compound; symmetry; theory; result
Ag3Bi3InS8; R-3m; r2SCAN meta-GGA; "shear modulus G 19.9 GPa; Young's modulus (Y) 54.1 GPa; Poisson's ratio 0.36; crystallographic density Dx 6.45 g cm⁻³; bulk modulus under hydrostatic loading 63.1 GPa; universal anisotropy factor AU 0.66"
W2NiPt8; C2/m; r2SCAN meta-GGA; "nearest-neighbour Ni–Pt distance 2.71 angstrom; Pt–Pt nearest-neighbor distance 2.72 angstrom; nearest-neighbour W–Pt distance 2.72 angstrom"